Crystal & Space group & Case & Method & Longitudinal modulus (at small strain) [GPa] \\
\hline
GaN & P63mc & hexagonal wurtzite, one-dimensional strain perpendicular to (0001), lateral cell dimensions kept constant & r²SCAN & 397 \\
Cu & Fm-3m & uniaxial strain ε_zz, z ⊥ (110), ε_xx = ε_yy = ε_xy = 0 & r²SCAN & 264 \\
GaAs & F-43m & uniaxial strain ε_zz, z ⊥ (110), ε_xx = ε_yy = ε_xy = 0 & r²SCAN & 143 \\
Si3N4 & P63/m & β-Si3N4-type structure, in uniaxial strain normal to (11-20), lateral lattice held & r²SCAN & 440 \\
Rh & Fm-3m & in uniaxial strain normal to (100), lateral lattice held & r²SCAN & 450 \\